At the HSE06 on r²SCAN geometries level, an O atom (neighbours Ga at 1.87 Å (which has 4 O), Ga at 1.89 Å (4 O), Ga at 2.04 Å (4 O); 2.21 Å from the defect) at an O vacancy holding two H (charge 0; as two H on metals; the missing O was bonded to 2 In and 2 Ga; nearest metals Ga at 1.8 Å, In at 2.1 Å, Ga at 2.4 Å, In at 2.5 Å and In at 3.6 Å) in InGaZnO4 quenched into the amorphous state at 270 K ps⁻¹ (remark: such values missed their lab check; a learned potential made the glass) shows a quadrupole coupling C_Q of ¹⁷O of 5.83 MHz and a field-gradient asymmetry η of 0.40.